First-principles data

formula & space group & theory & computed least direct gap [eV] & computed band gap with spin-orbit coupling [eV] \\
\hline
trigonal K3YV2O8 & #164 & HSE & 5.10 & 4.97 \\